Computed values

formula & space group & case & theory & calculated minimum direct energy gap [eV] \\
\hline
ordered GaSe$_{0.5}$S$_{0.5}$ & P3m1 & 2D sheet, 2 monolayers & HSE06@PBE & 2.640 \\
LaSO(110) slab & Cmce & t$_{film}$ = 10.7 Å & PBEsol+D3(BJ) & 1.952 \\
AsPS$_3$ & P2$_1$/c & 2D sheet, 4 monolayers & PBE+D3(BJ) & 2.010 \\
Al2AsSb & R3m & (11-20) surface, 10.6 Å film & HSE06@PBE & 1.621 \\